{"compound": "interstitial O atom in the vicinity of the a-HfO2/a-SiO2 interface", "system": "1.3 Å into amorphous HfO2 from interface 1, bonded to 3 Hf at charge +1 and to 1 Hf + 1 Si at charge -2", "method": "DFT-HSE06", "remark": "one site in one model; the defect moves or rebonds away from this site", "total spin magnetic moment (q = +1) [μB]": 1, "shortest bond length of the O atom, to Hf, charge state +1 [Å]": 2.062, "net atomic charge on the O atom from IAO population analysis, charge state +1 [e]": -0.80, "Hirshfeld spin moment of the O atom carrying the most spin, charge state +1 [μB]": 0.52}
{"compound": "extra O atom at the dangling bond of a C atom bound to three Si atoms near the interface of SiO2 on the (0001) and (000-1) faces of 4H-SiC", "system": "4H-SiC(000-1) C-face/SiO2, interface no. 2, 1.0 Å on the semiconductor side", "method": "DFT-HSE06", "remark": "one site in one model", "total spin magnetic moment (q = 0) [μB]": 1, "shortest bond length of the O atom, to C, charge state 0 [Å]": 1.324, "net atomic charge on the O atom from IAO population analysis, charge state 0 [e]": -0.41, "Hirshfeld spin moment of the O atom carrying the most spin, charge state 0 [μB]": 0.55}